At the LAK + Boltzmann transport with a constant relaxation time level, ReAl₁₂ (space group No. 204) (r2SCAN-optimized geometry) (remark: the same calculation in r2SCAN missed its lab check on Hall coefficients for a constant mean free path) shows a low-field ordinary Hall constant at 295 K (positive if hole-like) of 8.51 ×10⁻¹⁰ m³/C.
At the DFT (PBEsol) level, the band of the rock of CH3 bonded to N (the 2nd highest in wavenumber of 4 such; one mode per cell) at the reacting site after the step N-H* + SiMe3(NMe2) → N-SiMe2(NMe2)* + CH4 on β-Si3N4(0001) with 6.0 NH2 and 6.0 NH per nm² (1.5 nm² cell) (remark: not checked against measurements; the product may have lower forms; rough, from few k-points) shows an infrared intensity per cell, sum of the two in-plane polarizations of 1.6 km/mol.
According to RPBE + a Boltzmann size-effect model, beta-brass (CuZn) (space group No. 221) (orientation-averaged, single crystal, diffuse surface scattering (p = 0)) (remark: not checked against measurements; its bulk resistivity comes from a calculation that missed its lab check) has a resistivity of a 5 nm wide square wire at 295 K of 19.5 μΩ cm, a resistivity of a 10 nm wide square wire at 295 K of 12.2 μΩ cm, a resistivity of a 20 nm wide square wire at 295 K of 8.46 μΩ cm and a resistivity of a 50 nm wide square wire at 295 K of 6.27 μΩ cm.
At the HSE06 hybrid DFT level, the (Al_Sn + V_O) complex in rutile SnO₂ (space group No. 136) (charge +2, spin 1/2, about Cs symmetry, nucleus: Sn with 6 O at 2.04 to 2.13 Å, 4.61 Å from the atom with the most spin, mean of 2 alike) (remark: the isotropic part lacks core polarization) shows a principal ¹¹⁹Sn hyperfine coupling constant of smallest magnitude of 25.3 MHz, a principal ¹¹⁹Sn hyperfine coupling constant of intermediate magnitude of 31.6 MHz and an A(¹¹⁹Sn) principal value (largest in magnitude) of 31.8 MHz.
At the detailed balance with unit sticking on optB88-vdW//rev-vdW-DF2 level, SiI₃N(CH₃)₂ adsorbed on the (110) facet of Mo₃Si with Si as the terminating layer (remark: the same calculation in rev-vdW-DF2 missed its lab check on binding energies; an adsorbate has partly split) shows a log10 k_des (s⁻¹) at 200 °C of 3.3, a log10 k_des (s⁻¹) at 300 °C of 6.1 and a log10 k_des (s⁻¹) at 400 °C of 7.9.
At the HSE06//r2SCAN+rVV10 level, the removal of one surface atom as H2O(g) on rearranged form of bare β-Ga2O3(010), after adsorbing 7.3 HBr per nm² (1.37 nm² cell) (remark: not checked against measurements; a rebuilt layer, which a real surface needn't reach; an upper bound) shows a lowest-energy removal cost among the sites examined, any ligands taken off the surface of 1.83 eV.
According to CCSD(T)//ωB97X-D3(BJ), the reaction MoOFCl(g) + e⁻ → MoFCl(g) + O⁻(g) (remark: not checked against measurements; some of this molecule's thresholds have a large triples correction) has a reaction threshold energy from thermochemistry at 0 K of 5.46 eV.
According to DD-PBE0 on HSE06 geometries, the (Oᵢ + Oᵢ) complex in 4H-SiC (4H polytype, charge -1, spin 1/2, about C1 symmetry, nucleus: C with 4 Si at 1.84 to 2.00 Å and 1 O at 2.10 Å, with the most spin) (remark: this charge is never the stable one) has an A_iso(¹³C) of 74.7 MHz, a ¹³C anisotropic hyperfine parameter b (A∥ = a + 2b) of 36.8 MHz and a spin-up minus spin-down electron count in the atom's Voronoi cell of 0.356 electrons.
According to ωB97M-V/SMD//B3LYP-D4, the aqueous cleavage of the W-O bond of WO2(OH)-OWO2OH (a cluster model of WO3) by HF (3 further explicit waters, etchant at 1 mol/L, a path on which the metal first binds the new group) (remark: this method missed its lab check; includes the metal's uptake of water; the metal may hold too few waters; forms with a further bridge, which can be much lower, were left out) has a ΔG of the reactant complex vs. separated reactants (25 °C) of -12.6 kJ/mol, a Gibbs free energy of the intermediate (bond intact, new non-water ligand on the metal) relative to the separated reactants at 25 °C of -51.5 kJ/mol, a Gibbs energy at 25 °C of the second transition state, where the tungsten–oxygen bond breaks, referenced to infinitely separated reactants of -4.9 kJ/mol and a ΔG(separated reactants → product complex) at 25 °C of -7.2 kJ/mol.
According to HSE06 hybrid DFT, Hᵢ in sapphire (Al₂O₃) (lowest-energy state along the hop path) (remark: not checked against measurements) has a V_rel (q = -1, EF = VBM) of 5.2 Å3 and a defect relaxation volume in charge state -1 at EF = E_CBM of -3.0 Å3.
At the r2SCAN ΔSCF on r2SCAN+rVV10 geometries level, an F atom (in C2F3O2; bonded to C; one of 3 alike) of reacted CF3COOH (split into C2F3O2 (on Si) and H (on Si)) on bare Si(100) in the p(2×2) buckled-dimer reconstruction (adsorbed at a surface density of 0.85 × 10¹⁴ per cm²) (remark: other products may be lower) shows a F 1s binding energy (referenced to the vacuum level of the adsorbate-free surface, calibrated to one measured line) of 692.52 eV.
At the HSE06 on r2SCAN geometries level, an O atom (bonded to 2 In and 2 Zn; 2.98 Å from the defect) at interstitial H (charge -1; as a hydroxyl; nearest metals Zn at 2.3 Å, In at 2.5 Å, In at 2.6 Å, In at 2.6 Å and In at 2.8 Å) in amorphous In-Ga-Zn oxide (In:Ga:Zn = 4:1:1) (remark: such values missed their lab check; a learned potential made the glass; it may ionize in a larger cell; metals trap two of the electrons, and in HSE06 such forms are almost never as stable as charge +1) shows a ¹⁷O quadrupolar coupling constant C_Q of 2.08 MHz.